Computed values

r²SCAN+U predicts that K3Ni2O4 [Cmcm] (temperature: 300) (remark: without scattering by spins) has a lattice thermal conductivity along the most conductive direction at room temperature (BTE, r2SCAN+U) of 4.48 W/m-K, an average lattice thermal conductivity of the isotopically pure crystal at room temperature (BTE, r2SCAN+U) of 2.81 W/m-K, an a-axis lattice thermal conductivity κ_lat at room temperature (r2SCAN+U, phonon BTE) of 1.77 W/m-K, a κ_lat,b (300 K, BTE, r²SCAN+U) of 4.48 W/m-K and a κL along c at room temperature (r2SCAN+U, phonon BTE) of 1.87 W/m-K.

r²SCAN+U gives K4Cu3O2(BO3) [P21/m] (temperature: 300) a lattice thermal conductivity along the most conductive direction at room temperature (BTE, r2SCAN+U) of 0.96 W/m-K, an average lattice thermal conductivity of the isotopically pure crystal at room temperature (BTE, r2SCAN+U) of 0.88 W/m-K, a relative weight of four-phonon processes in the scattering of heat-conducting phonons at room temperature (r2SCAN+U Boltzmann transport) of 24.6 %, a MFP above which phonons contribute half of κL at room temperature from the Boltzmann transport equation with r²SCAN+U of 9.8 nm, an a-axis lattice thermal conductivity κ_lat at room temperature (r2SCAN+U, phonon BTE) of 0.79 W/m-K and a κ_lat,b (300 K, BTE, r²SCAN+U) of 0.90 W/m-K.

r²SCAN+U predicts that VO [Cmcm] (temperature: 300) (remark: without scattering by spins) has a lattice thermal conductivity along the most conductive direction at room temperature (BTE, r2SCAN+U) of 40.77 W/m-K, an average lattice thermal conductivity of the isotopically pure crystal at room temperature (BTE, r2SCAN+U) of 35.33 W/m-K, an a-axis lattice thermal conductivity κ_lat at room temperature (r2SCAN+U, phonon BTE) of 40.77 W/m-K, a κ_lat,b (300 K, BTE, r²SCAN+U) of 33.56 W/m-K and a κL along c at room temperature (r2SCAN+U, phonon BTE) of 31.58 W/m-K.

r²SCAN+U predicts that CsCuO2 [Cmcm] (temperature: 300) has a lattice thermal conductivity along the most conductive direction at room temperature (BTE, r2SCAN+U) of 11.70 W/m-K, an average lattice thermal conductivity of the isotopically pure crystal at room temperature (BTE, r2SCAN+U) of 4.76 W/m-K, a relative weight of four-phonon processes in the scattering of heat-conducting phonons at room temperature (r2SCAN+U Boltzmann transport) of 18.0 %, a MFP above which phonons contribute half of κL at room temperature from the Boltzmann transport equation with r²SCAN+U of 8.6 nm, an a-axis lattice thermal conductivity κ_lat at room temperature (r2SCAN+U, phonon BTE) of 1.11 W/m-K and a κ_lat,b (300 K, BTE, r²SCAN+U) of 1.18 W/m-K.

r²SCAN+U gives Cs4Cu6O5 [P-62c] (temperature: 300) a lattice thermal conductivity along the most conductive direction at room temperature (BTE, r2SCAN+U) of 0.43 W/m-K, an average lattice thermal conductivity of the isotopically pure crystal at room temperature (BTE, r2SCAN+U) of 0.35 W/m-K, a relative weight of four-phonon processes in the scattering of heat-conducting phonons at room temperature (r2SCAN+U Boltzmann transport) of 24.9 %, a MFP above which phonons contribute half of κL at room temperature from the Boltzmann transport equation with r²SCAN+U of 1.6 nm, an a-axis lattice thermal conductivity κ_lat at room temperature (r2SCAN+U, phonon BTE) of 0.31 W/m-K and a κ_lat,b (300 K, BTE, r²SCAN+U) of 0.31 W/m-K.

r²SCAN+U predicts that delafossite CuRhO2 (temperature: 300) has a lattice thermal conductivity along the most conductive direction at room temperature (BTE, r2SCAN+U) of 73.63 W/m-K, an average lattice thermal conductivity of the isotopically pure crystal at room temperature (BTE, r2SCAN+U) of 73.35 W/m-K, a relative weight of four-phonon processes in the scattering of heat-conducting phonons at room temperature (r2SCAN+U Boltzmann transport) of 22.3 %, a MFP above which phonons contribute half of κL at room temperature from the Boltzmann transport equation with r²SCAN+U of 79.4 nm, an a-axis lattice thermal conductivity κ_lat at room temperature (r2SCAN+U, phonon BTE) of 73.63 W/m-K and a κ_lat,b (300 K, BTE, r²SCAN+U) of 73.63 W/m-K.

r²SCAN+U gives Mg4VO5 [R-3m] (temperature: 300) (remark: without scattering by spins) a lattice thermal conductivity along the most conductive direction at room temperature (BTE, r2SCAN+U) of 31.20 W/m-K, an average lattice thermal conductivity of the isotopically pure crystal at room temperature (BTE, r2SCAN+U) of 29.84 W/m-K, an a-axis lattice thermal conductivity κ_lat at room temperature (r2SCAN+U, phonon BTE) of 31.20 W/m-K, a κ_lat,b (300 K, BTE, r²SCAN+U) of 31.20 W/m-K and a κL along c at room temperature (r2SCAN+U, phonon BTE) of 19.62 W/m-K.

r²SCAN+U predicts that CsNi2CoO6 [Cmcm] (temperature: 300) has a lattice thermal conductivity along the most conductive direction at room temperature (BTE, r2SCAN+U) of 81.48 W/m-K, an average lattice thermal conductivity of the isotopically pure crystal at room temperature (BTE, r2SCAN+U) of 55.28 W/m-K, a relative weight of four-phonon processes in the scattering of heat-conducting phonons at room temperature (r2SCAN+U Boltzmann transport) of 5.7 %, a MFP above which phonons contribute half of κL at room temperature from the Boltzmann transport equation with r²SCAN+U of 64.2 nm, an a-axis lattice thermal conductivity κ_lat at room temperature (r2SCAN+U, phonon BTE) of 68.01 W/m-K and a κ_lat,b (300 K, BTE, r²SCAN+U) of 81.48 W/m-K.

r²SCAN+U gives AlVO4 [Cmcm] (temperature: 300) a lattice thermal conductivity along the most conductive direction at room temperature (BTE, r2SCAN+U) of 25.47 W/m-K, an average lattice thermal conductivity of the isotopically pure crystal at room temperature (BTE, r2SCAN+U) of 22.37 W/m-K, a relative weight of four-phonon processes in the scattering of heat-conducting phonons at room temperature (r2SCAN+U Boltzmann transport) of 3.2 %, a MFP above which phonons contribute half of κL at room temperature from the Boltzmann transport equation with r²SCAN+U of 46.7 nm, an a-axis lattice thermal conductivity κ_lat at room temperature (r2SCAN+U, phonon BTE) of 25.47 W/m-K and a κ_lat,b (300 K, BTE, r²SCAN+U) of 21.74 W/m-K.

r²SCAN+U predicts that CuPdO2 [I4122] (temperature: 300) (remark: without scattering by spins) has a lattice thermal conductivity along the most conductive direction at room temperature (BTE, r2SCAN+U) of 61.06 W/m-K, an average lattice thermal conductivity of the isotopically pure crystal at room temperature (BTE, r2SCAN+U) of 63.64 W/m-K, an a-axis lattice thermal conductivity κ_lat at room temperature (r2SCAN+U, phonon BTE) of 61.06 W/m-K, a κ_lat,b (300 K, BTE, r²SCAN+U) of 61.06 W/m-K and a κL along c at room temperature (r2SCAN+U, phonon BTE) of 57.63 W/m-K.

r²SCAN+U predicts that Na2Ni5CoO12 [P2/m] (temperature: 300) (remark: without scattering by spins) has a lattice thermal conductivity along the most conductive direction at room temperature (BTE, r2SCAN+U) of 24.35 W/m-K, an average lattice thermal conductivity of the isotopically pure crystal at room temperature (BTE, r2SCAN+U) of 15.40 W/m-K, an a-axis lattice thermal conductivity κ_lat at room temperature (r2SCAN+U, phonon BTE) of 24.35 W/m-K, a κ_lat,b (300 K, BTE, r²SCAN+U) of 19.13 W/m-K and a κL along c at room temperature (r2SCAN+U, phonon BTE) of 3.57 W/m-K.

r²SCAN+U predicts that VF2 [Pnma] (temperature: 300) (remark: without scattering by spins) has a lattice thermal conductivity along the most conductive direction at room temperature (BTE, r2SCAN+U) of 25.85 W/m-K, an average lattice thermal conductivity of the isotopically pure crystal at room temperature (BTE, r2SCAN+U) of 13.50 W/m-K, an a-axis lattice thermal conductivity κ_lat at room temperature (r2SCAN+U, phonon BTE) of 6.97 W/m-K, a κ_lat,b (300 K, BTE, r²SCAN+U) of 7.69 W/m-K and a κL along c at room temperature (r2SCAN+U, phonon BTE) of 25.85 W/m-K.

r²SCAN+U predicts that CuZn2As2O6 [Pbam] (temperature: 300) (remark: without scattering by spins) has a lattice thermal conductivity along the most conductive direction at room temperature (BTE, r2SCAN+U) of 1.87 W/m-K, an average lattice thermal conductivity of the isotopically pure crystal at room temperature (BTE, r2SCAN+U) of 1.63 W/m-K, an a-axis lattice thermal conductivity κ_lat at room temperature (r2SCAN+U, phonon BTE) of 1.40 W/m-K, a κ_lat,b (300 K, BTE, r²SCAN+U) of 1.57 W/m-K and a κL along c at room temperature (r2SCAN+U, phonon BTE) of 1.87 W/m-K.

r²SCAN+U predicts that Ni6SiO8 [Fm-3m] (temperature: 300) (remark: without scattering by spins) has a lattice thermal conductivity along the most conductive direction at room temperature (BTE, r2SCAN+U) of 16.29 W/m-K, an average lattice thermal conductivity of the isotopically pure crystal at room temperature (BTE, r2SCAN+U) of 16.63 W/m-K, an a-axis lattice thermal conductivity κ_lat at room temperature (r2SCAN+U, phonon BTE) of 16.29 W/m-K, a κ_lat,b (300 K, BTE, r²SCAN+U) of 16.29 W/m-K and a κL along c at room temperature (r2SCAN+U, phonon BTE) of 16.29 W/m-K.

r²SCAN+U gives CaCo2O4 [Pmmn] (temperature: 300) a lattice thermal conductivity along the most conductive direction at room temperature (BTE, r2SCAN+U) of 39.47 W/m-K, an average lattice thermal conductivity of the isotopically pure crystal at room temperature (BTE, r2SCAN+U) of 30.52 W/m-K, a relative weight of four-phonon processes in the scattering of heat-conducting phonons at room temperature (r2SCAN+U Boltzmann transport) of 3.4 %, a MFP above which phonons contribute half of κL at room temperature from the Boltzmann transport equation with r²SCAN+U of 64.7 nm, an a-axis lattice thermal conductivity κ_lat at room temperature (r2SCAN+U, phonon BTE) of 36.76 W/m-K and a κ_lat,b (300 K, BTE, r²SCAN+U) of 13.47 W/m-K.

r²SCAN+U gives AlMo(BO3)2 [R-3] (temperature: 300) (remark: without scattering by spins) a lattice thermal conductivity along the most conductive direction at room temperature (BTE, r2SCAN+U) of 35.39 W/m-K, an average lattice thermal conductivity of the isotopically pure crystal at room temperature (BTE, r2SCAN+U) of 34.61 W/m-K, an a-axis lattice thermal conductivity κ_lat at room temperature (r2SCAN+U, phonon BTE) of 35.39 W/m-K, a κ_lat,b (300 K, BTE, r²SCAN+U) of 35.39 W/m-K and a κL along c at room temperature (r2SCAN+U, phonon BTE) of 27.08 W/m-K.

r²SCAN+U predicts that Y2AlMoO6 [P21/c] (temperature: 300) (remark: without scattering by spins) has a lattice thermal conductivity along the most conductive direction at room temperature (BTE, r2SCAN+U) of 6.37 W/m-K, an average lattice thermal conductivity of the isotopically pure crystal at room temperature (BTE, r2SCAN+U) of 6.04 W/m-K, an a-axis lattice thermal conductivity κ_lat at room temperature (r2SCAN+U, phonon BTE) of 6.33 W/m-K, a κ_lat,b (300 K, BTE, r²SCAN+U) of 5.79 W/m-K and a κL along c at room temperature (r2SCAN+U, phonon BTE) of 5.91 W/m-K.

r²SCAN+U gives FeAl(BO3)2 [R-3] (temperature: 300, grain: 20) (remark: without scattering by spins) a lattice thermal conductivity along the most conductive direction at room temperature (BTE, r2SCAN+U) of 22.09 W/m-K, an average lattice thermal conductivity of the isotopically pure crystal at room temperature (BTE, r2SCAN+U) of 21.34 W/m-K, an a-axis lattice thermal conductivity κ_lat at room temperature (r2SCAN+U, phonon BTE) of 22.09 W/m-K, a κ_lat,b (300 K, BTE, r²SCAN+U) of 22.09 W/m-K and a κL along c at room temperature (r2SCAN+U, phonon BTE) of 19.00 W/m-K.

r²SCAN+U gives BaCu2O4 [Cmmm] (temperature: 300) a lattice thermal conductivity along the most conductive direction at room temperature (BTE, r2SCAN+U) of 25.20 W/m-K, an average lattice thermal conductivity of the isotopically pure crystal at room temperature (BTE, r2SCAN+U) of 11.90 W/m-K, a relative weight of four-phonon processes in the scattering of heat-conducting phonons at room temperature (r2SCAN+U Boltzmann transport) of 9.9 %, a MFP above which phonons contribute half of κL at room temperature from the Boltzmann transport equation with r²SCAN+U of 13.4 nm, an a-axis lattice thermal conductivity κ_lat at room temperature (r2SCAN+U, phonon BTE) of 25.20 W/m-K and a κ_lat,b (300 K, BTE, r²SCAN+U) of 4.29 W/m-K.

r²SCAN+U gives TaMoO4 [I41md] (temperature: 300) (remark: without scattering by spins) a lattice thermal conductivity along the most conductive direction at room temperature (BTE, r2SCAN+U) of 19.18 W/m-K, an average lattice thermal conductivity of the isotopically pure crystal at room temperature (BTE, r2SCAN+U) of 16.63 W/m-K, an a-axis lattice thermal conductivity κ_lat at room temperature (r2SCAN+U, phonon BTE) of 14.97 W/m-K, a κ_lat,b (300 K, BTE, r²SCAN+U) of 14.97 W/m-K and a κL along c at room temperature (r2SCAN+U, phonon BTE) of 19.18 W/m-K.

r²SCAN+U predicts that alpha-CoV2O6 [C2/m] (temperature: 300) (remark: without scattering by spins) has a lattice thermal conductivity along the most conductive direction at room temperature (BTE, r2SCAN+U) of 7.15 W/m-K, an average lattice thermal conductivity of the isotopically pure crystal at room temperature (BTE, r2SCAN+U) of 4.83 W/m-K, an a-axis lattice thermal conductivity κ_lat at room temperature (r2SCAN+U, phonon BTE) of 4.06 W/m-K, a κ_lat,b (300 K, BTE, r²SCAN+U) of 7.15 W/m-K and a κL along c at room temperature (r2SCAN+U, phonon BTE) of 3.93 W/m-K.

r²SCAN+U predicts that WBO4 [I41/amd] (temperature: 300, grain: 20) (remark: without scattering by spins) has a lattice thermal conductivity along the most conductive direction at room temperature (BTE, r2SCAN+U) of 57.57 W/m-K, an average lattice thermal conductivity of the isotopically pure crystal at room temperature (BTE, r2SCAN+U) of 46.15 W/m-K, an a-axis lattice thermal conductivity κ_lat at room temperature (r2SCAN+U, phonon BTE) of 39.42 W/m-K, a κ_lat,b (300 K, BTE, r²SCAN+U) of 39.42 W/m-K and a κL along c at room temperature (r2SCAN+U, phonon BTE) of 57.57 W/m-K.

r²SCAN+U predicts that NiPtO4 [P4122] (temperature: 300, grain: 50) has a lattice thermal conductivity along the most conductive direction at room temperature (BTE, r2SCAN+U) of 52.93 W/m-K, an average lattice thermal conductivity of the isotopically pure crystal at room temperature (BTE, r2SCAN+U) of 54.09 W/m-K, a relative weight of four-phonon processes in the scattering of heat-conducting phonons at room temperature (r2SCAN+U Boltzmann transport) of 2.0 %, a MFP above which phonons contribute half of κL at room temperature from the Boltzmann transport equation with r²SCAN+U of 247.4 nm, an a-axis lattice thermal conductivity κ_lat at room temperature (r2SCAN+U, phonon BTE) of 50.77 W/m-K and a κ_lat,b (300 K, BTE, r²SCAN+U) of 50.77 W/m-K.

r²SCAN+U gives Mg2VO3 [Immm] (temperature: 300, grain: 20) (remark: without scattering by spins) a lattice thermal conductivity along the most conductive direction at room temperature (BTE, r2SCAN+U) of 38.93 W/m-K, an average lattice thermal conductivity of the isotopically pure crystal at room temperature (BTE, r2SCAN+U) of 36.72 W/m-K, an a-axis lattice thermal conductivity κ_lat at room temperature (r2SCAN+U, phonon BTE) of 38.93 W/m-K, a κ_lat,b (300 K, BTE, r²SCAN+U) of 30.96 W/m-K and a κL along c at room temperature (r2SCAN+U, phonon BTE) of 34.63 W/m-K.